Computed values

When Sc3Ga (Pm-3m, No. 221) is calculated with DFT-LDA (remark: doubtful: it includes the strain energy of another functional's geometry), the E_f is -0.34 eV/atom.